DFT results

r2SCAN+rVV10 run on pseudomorphic W/Ta(110) finished: biaxial misfit strain relative to the film's own bcc (110) plane (tensile positive) = 4.2 %
r2SCAN+rVV10 run on rhenium film strained to the in-plane lattice constant of monolayer WSe2 finished: epitaxial strain vs. relaxed hcp (0001) of the film material (tension > 0) = 19.9 %
r2SCAN+rVV10 run on pseudomorphic Ru film on the bare TaC(100) surface finished: εxx = εyy relative to bcc (100) at equal atomic volume (positive = tension) = 5.3 %
r2SCAN+rVV10 run on pseudomorphic Cu/Rh(100) finished: ε∥ vs. own fcc (100) (+ tensile, − compressive) = 6.4 %
r2SCAN+rVV10 run on pseudomorphic Mo/Fe(100) finished: biaxial misfit strain relative to the film's own bcc (100) plane (tensile positive) = -9.2 %, epitaxial strain relative to fcc (100) at the same volume per atom (positive = tensile) = 1.9 %
r2SCAN+rVV10 run on pseudomorphic Pd/Ir(100) finished: ε∥ vs. own fcc (100) (+ tensile, − compressive) = -1.5 %
r2SCAN+rVV10 run on pseudomorphic Pt on W(100) finished: ε∥ vs. own fcc (100) (+ tensile, − compressive) = 13.9 %, εxx = εyy relative to bcc (100) at equal atomic volume (positive = tension) = 1.5 %
r2SCAN+rVV10 run on pseudomorphic V film on the bare TiN(100) surface finished: biaxial misfit strain relative to the film's own bcc (100) plane (tensile positive) = 0.4 %
r2SCAN+rVV10 run on pseudomorphic Ti/Rh(110) finished: epitaxial strain relative to fcc (110) at the same volume per atom (positive = tensile) = -7.5 %
r2SCAN+rVV10 run on pseudomorphic Os/Al(111) finished: epitaxial strain vs. relaxed hcp (0001) of the film material (tension > 0) = 3.3 %
r2SCAN+rVV10 run on pseudomorphic Ir/Re(0001) finished: ε∥ vs. own fcc (111) (+ tensile, − compressive) = 1.5 %
r2SCAN+rVV10 run on pseudomorphic Ti on Au(110) finished: epitaxial strain relative to fcc (110) at the same volume per atom (positive = tensile) = 0.1 %